DFT results

Within r2SCAN meta-GGA, Nb impurity at the bcc-Mo Σ13(431)[-111] STGB (substitutional at the most compressed Mo site, one solute per 1.01 nm²) (remark: this method missed its lab check) is found to have an impurity segregation energy with respect to the substitutional position in bulk Mo (negative = attractive) of 0.40 eV.